Computed values

Q: What does r2SCAN+rVV10 give for Mg4TeSe3 (space group R3m)?
A: The maximum phonon wavenumber is 339 1/cm, the highest zone-center longitudinal optical phonon frequency is 339 1/cm, the average phonon frequency is 184 1/cm, the Debye temperature ΘD based on the mean phonon frequency ⟨ω⟩ is 352 K, the widest phononic band gap is 81 1/cm and the ZPVE is 34.2 meV atom⁻¹.

Task: estimate the r2SCAN+U+rVV10 result for monoclinic Mn2CoO6 (space group C2/m, monoclinic).
Answer: maximum phonon wavenumber 703 1/cm, highest zone-center longitudinal optical phonon frequency 703 1/cm, average phonon frequency 447 1/cm, Debye temperature ΘD based on the mean phonon frequency ⟨ω⟩ 858 K, widest phononic band gap 0 1/cm and ZPVE 83.2 meV atom⁻¹